Computed values

DFT-r2SCAN gives Tm2Co3Ga9 (space group Cmcm) a n(Tm 5d) per atom summed over filled states of 2.4, a DOS-weighted average of E − EF over occupied Tm 5d states of -2.89 eV, a n(Co 3d) per atom summed over filled states of 8.0, a DOS-weighted average of E − EF over occupied Co 3d states of -1.48 eV, a n(Ga 4s) per atom summed over filled states of 1.0 and a DOS-weighted average of E − EF over occupied Ga 4s states of -6.72 eV.

r²SCAN shifted to the HSE06 gap gives La4O4BrCl3 (space group P4mm, #99) a refractive index extrapolated to infinite wavelength of 1.98, a high-frequency dielectric constant of 3.91, a refractive index at 589 nm of 2.01, a Δn (long-wavelength limit) of 0.034, an optical birefringence at 589 nm of 0.035 and a V-number of 42.

DFT-r2SCAN predicts that LaAg3F6 (space group P21/c) has an average electron effective mass of 0.63 m₀.

DFT-r2SCAN predicts that Dy4CrGa12 (space group Im-3m) has a n(Ga 4p) per atom summed over filled states of 2.0 and a DOS-weighted average of E − EF over occupied Ga 4p states of -3.23 eV.